the gas-phase oxidative addition Pt(CH3)2(cod) + HI → PtH(CH3)2(cod)I, cod: 1,5-cyclooctadiene
functional: r²SCAN-D4//ωB97X-D3(BJ)
remark: the same calculation in ωB97M-V missed its lab check on activation energies
Δ‡H at 298 K (singlet PES, referenced to separated reactants): 31.0 kJ/mol

gas-phase reaction In(NMe2) → InH + MeN=CH2
functional: PBE0-D3(BJ)
remark: not checked against measurements; the saddle lies below the separated products
one-step enthalpic barrier at 298 K: 132.9 kJ/mol
single-step entropy of activation, ΔS‡, at 298 K and 1 bar: 11 J/(mol K)

gas-phase protolysis Ti(N(CH3)2)4 + N2H4 → Ti(N(CH3)2)3(NH2NH) + HN(CH3)2
functional: PBE0-D3(BJ)//ωB97X-D3(BJ)
remark: the same calculation in ωB97M-V missed its lab check on activation energies
Δ‡H at 298 K (singlet PES, referenced to separated reactants): 27.8 kJ/mol

the gas-phase reaction P(NMe2)3 + H2O → P(NMe2)2(OH) + HNMe2
functional: ωB97M(2)//PBE0-D3(BJ)
remark: not checked against measurements; the barrier from the reactants' complex may be much higher
enthalpy of activation, ΔH‡, at T = 298 K for a single step, with separated reactants as the zero of enthalpy: 121.3 kJ/mol

the gas-phase reaction AlCl2(NMe2) → AlHCl2 + MeN=CH2
functional: ωB97M-V//PBE0-D3(BJ)
remark: not checked against measurements; the saddle lies below the separated products
one-step enthalpic barrier at 298 K: 164.9 kJ/mol
single-step barrier height in Gibbs free energy at 298 K and 1 bar: 164 kJ/mol
single-step barrier height in Gibbs free energy at 500 K and 1 bar: 163 kJ/mol
single-step barrier height in Gibbs free energy at 700 K and 1 bar: 163 kJ/mol

gas-phase reaction InH3 + H2S → InH2(SH) + H2
functional: ωB97M-V//PBE0-D3(BJ)
remark: not checked against measurements; the barrier from the reactants' complex may be much higher
enthalpy of activation, ΔH‡, at T = 298 K for a single step, with separated reactants as the zero of enthalpy: 38.0 kJ/mol
single-step Gibbs energy of the transition state relative to separated reactants at 298 K and 1 bar: 76 kJ/mol
single-step Gibbs energy of the transition state relative to separated reactants at 500 K and 1 bar: 102 kJ/mol
single-step Gibbs energy of the transition state relative to separated reactants at 700 K and 1 bar: 127 kJ/mol

gas-phase reaction Hf(CH3)2Cp2 + SiH(OSiH3)3 → Hf(Si(OSiH3)3)(CH3)Cp2 + CH4, second reactant: a molecular model of a hydride; surface modeled: silica
functional: r²SCAN-D4//ωB97X-D3(BJ)
remark: not checked against measurements
Δ‡H at 298 K (singlet PES, referenced to separated reactants): 99.4 kJ/mol

RhCl(PF3)2 + N2H4 → Rh(NH2)2Cl(PF3)2 (gas phase, oxidative addition)
functional: PW6B95-D3(BJ)//ωB97X-D3(BJ)
remark: the same calculation in ωB97M-V missed its lab check on activation energies; a structure keeps a stray imaginary mode
H(TS) − H(separated reactants) at 298 K on the triplet (S = 1) surface: 142.4 kJ/mol